Simulation summary

Formula & Space group & Case & Functional & Average Pd 3d5/2 screening shift [eV] \\
\hline
half-Heusler yttrium palladium bismuthide & No. 216 & element: Pd & r2SCAN & 1.06 \\
Cs$_2$Pd$_5$Se$_6$ & No. 166 & element: Pd & r2SCAN & 0.64 \\